Computed values

* the gas-phase dissociative electron attachment e⁻ + CrI3 → CrI2 + I⁻: ωB97M-V//ωB97X-D3(BJ) (remark: not checked against measurements) 0 K thermochemical limit for the reaction -1.65 eV
* RuAl(110) (clean surface), surface Al atom (bonded to 6 Ru and 4 Al, and to Al of the adsorbate; 0.1 Å below the adsorbate-free surface's top heavy atom) beside intact adsorbed Al(NMe2)3, coverage 1.00 per nm²: r²SCAN ΔSCF on r²SCAN+rVV10 geometries (remark: its lab check passed, but had no case like this) aluminum 2p3/2 core-electron binding energy shift (ΔCEBE) from the same level in the substrate 0.15 eV, initial-state Al 2p3/2 chemical shift referenced to the substrate signal 0.31 eV, Al 2p3/2 XPS shift due to final-state effects, measured from the substrate's own peak -0.16 eV